First-principles data

When ZnGa<sub>2</sub>Te<sub>2</sub>Se<sub>2</sub> (#1) is calculated with r²SCAN+rVV10, the G is 25.1 GPa, the modulus of elasticity in tension is 62.6 GPa, the Poisson coefficient is 0.25, the density ρ is 5.45 g/cm3, the incompressibility K is 41.2 GPa and the universal elastic anisotropy (A<sub>U</sub>) is 0.99.
We ran r²SCAN+rVV10 on C10H14AgNO6S (P21) and found that its DOS effective mass m<sub>d</sub>* of the conduction band is 9.3 mₑ, its effective density of states in the conduction band at 300 K is 7.1e+20 cm⁻³, its gap to the next-higher conduction band is 0.00 eV, its hole effective mass is 1.9 mₑ, its m*<sub>DOS</sub>,h is 4.2 mₑ and its effective density of states in the valence band at 300 K is 2.1e+20 cm⁻³.
We ran r2SCAN meta-GGA on Ba3YBi2O9 (P-3m1) and found that its unscreened Drude plasma energy is 1.91 eV, its lowest unscreened intraband plasma energy over electric-field directions is 0.83 eV, its lowest plasmon energy ħω_pl is 0.98 eV, its onset of interband transitions is 1.52 eV, its width of the transparent region above the plasmon frequency is 0.54 eV and its solar-weighted absorptance of an optically thick sample is 81 %.
We ran r2SCAN meta-GGA on Ti<sub>5</sub>Ta<sub>5</sub>P<sub>6</sub> (#38) and found that its formation energy per atom is -0.98 eV per atom.